First-principles data

KCu2MnO6 (Cmcm) by r²SCAN+U => volumetric mass density 3.83 g/cm3, decomposition energy (negative if stable) 72 meV per atom, total DOS at the Fermi energy 0.24 per eV per atom
B1 Ir3 Lu1 (P-6m2) by r²SCAN => formation energy from the elements -0.65 eV/atom
Rb₂KNa₃As₂ (Pn-3m, no. 224) by r²SCAN => total magnetic moment per atom 0.00 Bohr magnetons per atom
Sb1 Se3 Y3 (Pm-3m) by r²SCAN => calculated E$_{g}$ 0.34 eV